Computed values

## the gas-phase dissociative electron attachment e⁻ + AlCl2(SMe) → AlCl(SMe) + Cl⁻
ωB97M-V//ωB97X-D3(BJ) results
remark: not checked against measurements
thermochemical threshold energy at 0 K: 1.49 eV

## reaction SiCl$_2$(OH)$_2$(g) + e⁻ → SiCl$_2$(OH)⁻(g) + OH(g)
PBE0-D3(BJ)//ωB97X-D3(BJ) results
remark: not checked against measurements
thermochemical threshold energy at 0 K: 2.98 eV